First-principles data

Sr2NbO4 in I4/mmm, tetragonal
functional: DFT-PBEsol
lowest zone-center optical phonon frequency (negative if imaginary): 87.13 1/cm

SrPtH4 in Immm, orthorhombic
functional: DFT-PBEsol
lowest zone-center optical phonon frequency (negative if imaginary): 96.58 1/cm
average high-frequency dielectric constant: 5.721
long-wavelength refractive index n_∞ averaged over polarisation directions: 2.392

Pt4Cu3Al3 in P3m1, trigonal
functional: PET-OMat-S (machine-learned potential)
lowest zone-center optical phonon frequency (negative if imaginary): 38.01 1/cm

Au3Ag2Zn2 in C2/m
functional: DFT-PBEsol
lowest zone-center optical phonon frequency (negative if imaginary): 44.61 1/cm

FePd2Au in P4/mmm, tetragonal
functional: DFT-r2SCAN
remark: doubtful: it relaxed to a cell whose proportions differ from the given one's by over 8%
lowest zone-center optical phonon frequency (negative if imaginary): 87.11 1/cm

Nb8Au in I4/mmm, tetragonal
functional: PET-MAD-S 1.6 (machine-learned potential)
lowest zone-center optical phonon frequency (negative if imaginary): 78.33 1/cm

Cs2BaCd2Se4 in C2/m, monoclinic
functional: DFT-PBEsol
lowest zone-center optical phonon frequency (negative if imaginary): 34.93 1/cm

RuFeIr4 in Pmmm
functional: MACE-MPA-0 (machine-learned potential)
lowest zone-center optical phonon frequency (negative if imaginary): 85.59 1/cm

ScCu3Ga2 in P63/mmc, hexagonal
functional: DFT-PBEsol
lowest zone-center optical phonon frequency (negative if imaginary): 60.49 1/cm

HfZrN in P3m1, trigonal
functional: PET-OMat-S (machine-learned potential)
lowest zone-center optical phonon frequency (negative if imaginary): 126.2 1/cm

WTiSi2C4 in P3m1, trigonal
functional: DFT-PBEsol
lowest zone-center optical phonon frequency (negative if imaginary): 57.53 1/cm

LaGa3 in C2/m, monoclinic
functional: DFT-PBEsol
lowest zone-center optical phonon frequency (negative if imaginary): 79.99 1/cm

Co3PtNi3 in P63/m, hexagonal
functional: DFT-PBEsol
lowest zone-center optical phonon frequency (negative if imaginary): 104.3 1/cm

CaAu4Ag2 in I4/mmm, tetragonal
functional: DFT-PBEsol
lowest zone-center optical phonon frequency (negative if imaginary): 46.75 1/cm

In2Ga3P4As in Imm2, orthorhombic
functional: MACE-MPA-0 (machine-learned potential)
lowest zone-center optical phonon frequency (negative if imaginary): 58.37 1/cm

Zr2IrP in P21/m, monoclinic
functional: DFT-PBEsol
lowest zone-center optical phonon frequency (negative if imaginary): 89.80 1/cm